Calculated properties

formula, symmetry, system, functional, remark, result
bare α-Al2O3(0001), -, "Si atom (bonded to 2 H and 2 N, and to O of the surface) of intact adsorbed SiH2(NMe2)2, coverage 0.73 per nm²", r²SCAN+rVV10, "partly dissociated, with a bond stretched by over 18%; a bond of the surface opens", bond length Si-H 1.48 Å; shortest bond length Si-N 2.01 Å; longest bond length Si-N 2.04 Å; bond length Si-O (to the surface) 1.73 Å; height above the adsorbate-free surface's top heavy atom 2.0 Å
cubic BAs, F-43m, Pd_B center, r²SCAN with HSE06 band edges, less sure for a partly filled d or f shell, transition level above valence band (+1/0) 0.63 eV; transition level below conduction band (+1/0) 1.20 eV; transition level above valence band (0/-1) 1.25 eV; transition level below conduction band (0/-1) 0.58 eV
2×1-reconstructed Si(001) with all other surface sites terminated by H, -, "reaction F* + H* → HF(g) (recombinative desorption) at facing atoms of two dimer rows (Ge-F and Ge-H), periodic cell with a 2.36 nm² cross section", r²SCAN+rVV10, "a state with two lone dangling bonds may have a lower, spin-polarized form", zero-point correction to the reaction energy (to the separated products) -0.01 eV
a free-standing (010) film of 6 cation layers cut from antipolar orthorhombic (Pbca) ZrO2, -, "indexed on a 10.1 × 5.3 × 5.1 Å cell, with 2 H2O taken up on each face per 51 Å² cell", r²SCAN+rVV10, this method missed its lab check; the bare film is only metastable, "energy change from the bare film (per H2O taken up, negative if favorable) -2.286 eV"